Simulation summary

Tl3SmHo2S6 (C2/m, #12); HSE06 (remark: 4f levels left out); computed minimum direct band gap: 2.54 eV; computed band gap with SOC: 1.98 eV; computed minimum direct band gap with spin-orbit coupling: 2.35 eV
SmCo2Al8 (Pbam, #55); r²SCAN; average Bader charge of Sm: 1.28 e; average Bader charge of Co: -4.50 e; average Bader charge of Al: 0.97 e
NiTi3S6 (P-31c, #163); r²SCAN; average Bader charge of Ni: 0.72 e; average Bader charge of Ti: 1.77 e; average Bader charge of S: -1.01 e
KAsO3 (potassium metaarsenate) (P-1, #2); r²SCAN; K/G: 2.23; speed of sound (longitudinal): 3.47 km s⁻¹; transverse elastic wave velocity v_t: 1.84 km s⁻¹; mean sound velocity v_m: 2.06 km s⁻¹; Debye temperature: 235 K; minimal lattice thermal conductivity (k_min): 0.59 W/(m·K)